Simulation summary

* CdHg4Se3STe (space group C2221): r2SCAN CdHg4Se4Te–CdHg4S4Te mixing energy (I-4m2 endmembers as reference) 5.757 meV/atom